Ti2MoSe2Te4 (space group P3m1, #156)
functional: vdW-DF-C09
near-Fermi-level density of states (DOS, window half-width ≈ 0.2 eV): 0.544 states/eV per atom

LaSb (space group P4/mmm, #123)
functional: BEEF-vdW
near-Fermi-level density of states (DOS, window half-width ≈ 0.2 eV): 0.752 states/eV per atom
⟨v_F⟩: 3.141 10⁵ m/s

LaScCu2Ni2 (space group P-3m1, #164)
functional: r²SCAN
near-Fermi-level density of states (DOS, window half-width ≈ 0.2 eV): 0.605 states/eV per atom

MnRu2Co3 (space group C2/m, #12)
functional: PBEsol
remark: doubtful
near-Fermi-level density of states (DOS, window half-width ≈ 0.2 eV): 1.417 states/eV per atom
electron spin polarization in an energy window around E_F: 0.13 %
maximum local spin moment: 0.949 μ_B

Ta2Nb2C5 (space group Cm, #8)
functional: TM
near-Fermi-level density of states (DOS, window half-width ≈ 0.2 eV): 0.384 states/eV per atom

Nb2PtCo3 (space group R-3m, #166), ε = +2% along [1-100], all other strain components zero
functional: r²SCAN
near-Fermi-level density of states (DOS, window half-width ≈ 0.2 eV): 1.433 states/eV per atom
strain energy: 6.695 meV atom⁻¹
σ (uniaxial, tension positive): 8.061 GPa

PtAg3 (space group Pm-3m)
functional: vdW-DF-cx
remark: doubtful
near-Fermi-level density of states (DOS, window half-width ≈ 0.2 eV): 0.279 states/eV per atom

SnPdTe3Se (space group P3m1), +1.5% biaxial strain in the (0001) plane
functional: OFR2
near-Fermi-level density of states (DOS, window half-width ≈ 0.2 eV): 0.425 states/eV per atom

La4PTe3 (space group Cmmm, #65)
functional: LDA
near-Fermi-level density of states (DOS, window half-width ≈ 0.2 eV): 0.521 states/eV per atom

LuCo2Ga2 (space group I4/mmm, #139)
functional: HSE06
near-Fermi-level density of states (DOS, window half-width ≈ 0.2 eV): 0.369 states/eV per atom

In3N2As (space group I4/mmm, #139)
functional: r²SCAN
near-Fermi-level density of states (DOS, window half-width ≈ 0.2 eV): 0.245 states/eV per atom

Sc4Pt3Zn (space group P4/mmm), -1.6% biaxial strain in the (001) plane
functional: PBEsol
near-Fermi-level density of states (DOS, window half-width ≈ 0.2 eV): 0.658 states/eV per atom
average in-plane stress (tensile positive): -3.035 GPa

Zr3Co2Cu (space group Cmmm, #65)
functional: LAK
near-Fermi-level density of states (DOS, window half-width ≈ 0.2 eV): 0.878 states/eV per atom

Mg2NiGaO6 (space group R3, #146)
functional: SCAN
near-Fermi-level density of states (DOS, window half-width ≈ 0.2 eV): 0.510 states/eV per atom
electron spin polarization in an energy window around E_F: -98.50 %
maximum local spin moment: 0.200 μ_B

Ca2CuAgNiO2S2 (space group I-4m2)
functional: LDA
near-Fermi-level density of states (DOS, window half-width ≈ 0.2 eV): 0.405 states/eV per atom
electron spin polarization in an energy window around E_F: -53.31 %
maximum local spin moment: 0.245 μ_B

Ba2MgZnN (space group P4/mmm, #123)
functional: r2SCAN+rVV10
near-Fermi-level density of states (DOS, window half-width ≈ 0.2 eV): 0.637 states/eV per atom

Pt3Ni3PdSi2 (space group I-4m2, #119), under 6 GPa
functional: r²SCAN
near-Fermi-level density of states (DOS, window half-width ≈ 0.2 eV): 0.750 states/eV per atom

TiFeCoGe (space group F-43m), on the lattice of CrFeCoGe
functional: PBEsol
near-Fermi-level density of states (DOS, window half-width ≈ 0.2 eV): 0.511 states/eV per atom
⟨v_F⟩: 2.140 10⁵ m/s
electron spin polarization in an energy window around E_F: 94.42 %
isotropic shear modulus μ (Hill approximation): 96.29 GPa
polycrystalline Young's modulus (Hill): 259.2 GPa
elastic stiffness c11: 351.6 GPa

ZnY2Pd3 (space group P4/mmm), -2% biaxial strain in the (001) plane
functional: LDA
remark: doubtful: the k-mesh, or the interpolation on it, may be too coarse
near-Fermi-level density of states (DOS, window half-width ≈ 0.2 eV): 0.533 states/eV per atom
strain energy: 5.020 meV atom⁻¹
average in-plane stress (tensile positive): -1.276 GPa

Y2GaAl4Si (space group Amm2, #38), +0.75% (001) biaxial strain
functional: HSE06
near-Fermi-level density of states (DOS, window half-width ≈ 0.2 eV): 0.191 states/eV per atom
strain energy: 0.416 meV atom⁻¹
average in-plane stress (tensile positive): 0.495 GPa

TaCo (space group Pm-3m, #221)
functional: HISS
remark: not the ground state
near-Fermi-level density of states (DOS, window half-width ≈ 0.2 eV): 0.163 states/eV per atom
electron spin polarization in an energy window around E_F: 27.42 %
maximum local spin moment: 1.897 μ_B

CrCo7 (space group P4/mmm), +1.5% biaxial strain in the (001) plane
functional: PBEsol
remark: doubtful
near-Fermi-level density of states (DOS, window half-width ≈ 0.2 eV): 1.212 states/eV per atom
electron spin polarization in an energy window around E_F: -58.72 %
maximum local spin moment: 1.704 μ_B
strain energy: 4.091 meV atom⁻¹
average in-plane stress (tensile positive): 4.136 GPa

SrMg2Pt (space group Cmcm)
functional: r2SCAN+SOC
near-Fermi-level density of states (DOS, window half-width ≈ 0.2 eV): 0.526 states/eV per atom

AcAuTeO6 (space group P312, #149)
functional: PBEsol+SOC
remark: doubtful: a missing or small moment may come from starting with too little spin, or none
near-Fermi-level density of states (DOS, window half-width ≈ 0.2 eV): 0.871 states/eV per atom

GdPt3Ge (space group P4mm), on the lattice of ScPt3Ge
functional: HSE06
near-Fermi-level density of states (DOS, window half-width ≈ 0.2 eV): 0.323 states/eV per atom
electron spin polarization in an energy window around E_F: -7.67 %
isotropic shear modulus μ (Hill approximation): 68.50 GPa
polycrystalline Young's modulus (Hill): 179.5 GPa
elastic stiffness c11: 245.0 GPa
elastic stiffness c12: 145.3 GPa

PuRh3 (space group Pm-3m), +1% biaxial strain in the (110) plane
functional: HSE06
remark: doubtful: the cells may be in different spin or electronic states, so their differences needn't come from the stated change
near-Fermi-level density of states (DOS, window half-width ≈ 0.2 eV): 1.013 states/eV per atom
⟨v_F⟩: 3.330 10⁵ m/s

Hf3VC3N (space group Cm, #8), fixed Ti3VC3N cell
functional: r2SCAN+D3(BJ)
near-Fermi-level density of states (DOS, window half-width ≈ 0.2 eV): 0.197 states/eV per atom

Mo2CrNbN4 (space group P-3m1, #164)
functional: PBEsol
near-Fermi-level density of states (DOS, window half-width ≈ 0.2 eV): 0.438 states/eV per atom
isotropic shear modulus μ (Hill approximation): 232.4 GPa
polycrystalline Young's modulus (Hill): 574.8 GPa
elastic stiffness c11: 630.3 GPa
elastic stiffness c12: 214.4 GPa
elastic stiffness c13: 199.1 GPa

PdNiSn4 (space group P4/mmm), +2.25% uniaxial strain along [001], other dimensions held
functional: r²SCAN
near-Fermi-level density of states (DOS, window half-width ≈ 0.2 eV): 0.399 states/eV per atom
strain energy: 4.476 meV atom⁻¹
σ (uniaxial, tension positive): 2.961 GPa

RuCo5Cu2 (space group Immm, #71), +4.5% [001]/[100] shear strain
functional: OFR2
near-Fermi-level density of states (DOS, window half-width ≈ 0.2 eV): 1.079 states/eV per atom
electron spin polarization in an energy window around E_F: -43.82 %
maximum local spin moment: 1.743 μ_B

PdCoNiAuIn6 (space group Pm, #6)
functional: TM
near-Fermi-level density of states (DOS, window half-width ≈ 0.2 eV): 0.362 states/eV per atom

NiPtBi3 (space group P21/m, #11)
functional: r²SCAN
near-Fermi-level density of states (DOS, window half-width ≈ 0.2 eV): 0.485 states/eV per atom